Crystal; Space group; Case; Functional; Remark; Result
Sc2SbSe(001); Pnma; 20.2 Å film; PBEsol; -; density of states within about 0.2 eV of the Fermi level 0.689 states/eV per atom
SrMg2Y(110); P4/mmm; 13.9 Å film; optB88-vdW; -; density of states within about 0.2 eV of the Fermi level 1.259 states/eV per atom
Ta3Nb2CN4; P3m1; neutral N vacancy (site 4 of 4), 40-atom cell; r²SCAN; -; "mean outward shift of the defect site's first shell of neighbours 0.022 Å; largest shift of a host atom 0.025 Å"
Hf2IrSi2(100); Immm; 3.8 Å film; HSE12+SOC; -; density of states within about 0.2 eV of the Fermi level 0.561 states/eV per atom
TiNbGe(10-10); P-62m; 17.8 Å film; PBEsol; -; surface energy 2.46 J/m2
Ta3AlC; Cmcm; Hf_Ta defect (15-fold site), 5.56% Hf; r²SCAN; -; density of states within about 0.4 eV of the Fermi level 0.367 states/eV per atom
K2ScRuO6; Fm-3m; neutral V_O defect, 40-atom cell; PBEsol+DMFT; -; "largest lasting moment of a d shell in the paramagnet 1.205 μB; largest instantaneous moment of a d shell 1.960 μB"
Ta2Re5; C2/m; -; HSE06; -; formation energy -0.15 eV/atom
YMnGe; Pnma; Mo_Mn defect, 1 in 8; vdW-DF-C09; -; "density of states within about 0.4 eV of the Fermi level 0.806 states/eV per atom; spin polarisation near the Fermi level -6.93 %; net spin moment of the cell 2.159 μB; largest spin moment on one atom 2.985 μB"
AgCrP2S6; P2/c; sheet, 2 layers; r2SCAN+rVV10; not the ground state; largest spin moment on one atom 2.885 μB
Ni6SnSe2; Cm; In_Sn defect, 1 in 4; HSE06; -; density of states within about 0.4 eV of the Fermi level 0.390 states/eV per atom
infinite-layer CaCuO2; -; N_O defect, 1 in 16; LDA; -; density of states within about 0.4 eV of the Fermi level 0.324 states/eV per atom
Sc5SiSe3S; Cm; -; PBEsol; -; formation energy -1.60 eV/atom
Ti6CrGa5; Immm; -; HSE06; -; density of states within about 0.4 eV of the Fermi level 0.541 states/eV per atom
RhCuAl; Fmmm; -; SevenNet-l3i5 (machine-learned potential); doubtful; volume 16.5 Å³/atom
CaCo4P2; P42/mnm; -; LDA; -; density of states within about 0.4 eV of the Fermi level 1.006 states/eV per atom
ScNi2B2C; I4/mmm; (100) surface, 5.0 Å film; PBEsol; -; work function 4.33 eV
PtSnSe; Pca21; -; PET-OMat-S (machine-learned potential); -; bulk modulus 104 GPa
LaB2C; R-3m; -; vdW-DF; -; density of states within about 0.4 eV of the Fermi level 0.300 states/eV per atom
Fr4TlBr5; I4; -; LAK; doubtful: it includes the strain energy of another functional's geometry; formation energy -1.88 eV/atom
FeNiZn2; P4/mmm; -; PBEsol; -; "density of states within about 0.2 eV of the Fermi level 0.535 states/eV per atom; mean Fermi velocity 4.218 10⁵ m/s; spin polarisation near the Fermi level -39.00 %; shear modulus (Hill average) 70.42 GPa; Young's modulus (Hill average) 184.6 GPa; elastic constant C11 280.1 GPa"
Co2Pd3Ni(11-20); P3m1; 5.3 Å film; HSE06; -; magnetic moment 0.99 μB/atom
In2Ga5P4As3; Cm; Sn_Ga defect (site 2 of 5), 1 in 10; HSE06; -; "calculated widest gap near the Fermi level 1.226 eV; calculated gap between filled and empty levels 0.000 eV"
YFe4Si2(100); P42/mnm; 7.0 Å film; MS-B86bl; -; "density of states within about 0.2 eV of the Fermi level 0.637 states/eV per atom; spin polarisation near the Fermi level -11.97 %; largest spin moment on one atom 2.153 μB"